Calculated properties

Li2LaBiTe4 (P2/m)
functional: AM05
calculated smallest valence-to-conduction band gap at the same k-point: 1.384 eV

Cs3As (Fm-3m)
functional: LDA
calculated smallest valence-to-conduction band gap at the same k-point: 1.025 eV

Mg3ZnO4 (Pm-3m), -3% uniaxial strain along [111]
functional: r²SCANh
calculated smallest valence-to-conduction band gap at the same k-point: 5.170 eV

MgMoN2 (P63/mmc), +0.8% biaxial strain in the (11-20) plane
functional: HSE06
calculated smallest valence-to-conduction band gap at the same k-point: 2.359 eV